DFT results

According to r²SCAN, Ni4Pt [I4/m] has a mean interband ε2 from 800 to 2500 nm of 42. According to r²SCAN, Ge$_{2}$LaTa$_{4}$ [Cmmm] has a mean interband ε2 from 800 to 2500 nm of 33. According to r²SCAN, NiY$_{5}$Zn$_{4}$ [P4/mmm] has a mean interband ε2 from 800 to 2500 nm of 24. According to r²SCAN, AgIn$_{3}$LaPd$_{2}$Y$_{2}$ [Amm2] has a mean interband ε2 from 800 to 2500 nm of 30.